Simulation summary

Within GGA-PBEsol, the Lu₂MoO₆ (101) surface in #121 (thickness t = 7.7 Å) is found to have a surface energy of 0.69 J m⁻².